DFT results

calcium hexafluorosilicate (Fm3̄m, No. 225) | r2SCAN-L | E_f -3.5 eV/atom [experiment: CaSiF6 (tetragonal): formation enthalpy = -2824 kJ/mol (298.15 K)]
SnHg3S4 (P-43m) | HSE06 | E_f -0.2 eV/atom
Nb₃W₂Mo (P2/m, No. 10) | RPA@r2SCAN | E_f 0.0 eV/atom
ZrTiVO (Immm) | HSE06 | E_f -1.3 eV/atom
In₃BN₂P₂ (P4̄m2, No. 115) | r2SCAN | E_f 0.0 eV/atom
TiTa₂Si₂C₅ (P3m1, No. 156) | PET-MAD-S 1.6 (machine-learned potential) | E_f -0.2 eV/atom
LiPd₂Au₉ (P3̄m1, No. 164) | PBEsol | E_f -0.2 eV/atom
ordered Zr₀.₂₅Ti₀.₇₅TaSi (I4mm, No. 107) | r2SCAN-L | E_f -0.5 eV/atom